LAK ΔSCF on r2SCAN geometries run on amorphous oxide with a metal composition of In:Ga:Zn = 10:1:1, Ga atom (neighbours O at 1.80, 1.87 and 1.90 Å; H at 1.59 Å; nearest metal In at 3.03 Å; 1.59 Å from the defect) at an O vacancy holding one H (charge -1; as H on metal; the missing O was bonded to 2 In and 1 Ga; nearest metals Ga at 2.0 Å, In at 2.7 Å, In at 3.0 Å, In at 3.1 Å and In at 3.4 Å) (remark: not checked against measurements; a learned potential made the glass; it may ionize in a larger cell; metals trap two of the electrons, and in HSE06 such forms are almost never as stable as charge +1; includes a lasting rearrangement of the glass; without the cell's charged background, about 0.2 eV higher per unit of positive charge) finished: E_B(Ga 2p) − ⟨E_B(Ga 2p, defect-free film)⟩ = 0.10 eV